Simulation summary

| crystal | method | remark | result |
|---|---|---|---|
| H interstitial in an amorphous In-Al mixed oxide (In:Al = 2:1 by moles of metal) | HSE06 | a learned potential made the glass; not checked against measurements; only 6 of 12 sites gave a value; in r2SCAN it would probably ionise first at most sites; a larger cell would probably lower r2SCAN's barrier at some sites | site-to-site spread (SD) of the lowest single-jump barrier, metal-site H to OH, q = -1 0.21 eV |
| amorphous indium gallium zinc oxide (In:Ga:Zn = 3:2:1 in atomic ratio) with interstitial chlorine | HISS | a learned potential made the glass; not checked against measurements; a lower hop is often missed; one hop doesn't show how mobile it is | site-to-site σ of the lowest single-hop barrier, Cl moving in charge state -1 0.65 eV |
| O-vacancy defect in a-In-Ga-Sn-O of metal composition In:Ga:Sn = 4:1:1 (atomic) | HISS | a learned potential made the glass; not checked against measurements | standard deviation across sites of the minimum activation energy for a single vacancy jump, in the +2 charge state 0.58 eV |
| O vacancy holding one H in amorphous In-Sn oxide (In:Sn = 5:1) | r²SCAN | a learned potential made the glass; not checked against measurements; in r2SCAN it would probably ionise first at most sites | site-to-site variation (standard deviation) of the lowest single-step migration energy, H moving among metals at charge +1 0.51 eV |